Simulation summary

- Nb₅Mo₄Ru [P4/mmm], (110) surface, 6.8-Å-thick slab: PBEsol calculated VBM–CBM gap 0.0 eV
- Ca₂BiPO₆ [Cmc2₁]: PBEsol calculated VBM–CBM gap 3.6 eV